Calculated properties

compound; symmetry; case; functional; net magnetization [Bohr magnetons per atom]
Co2Fe3; I4/mmm, No. 139; (001) surface, 7.0 Å thick film; r2SCAN+SOC; 2.64
rock-salt NNd; -; (110) surface, 3.5 Å thick film; GGA-PBEsol; 1.50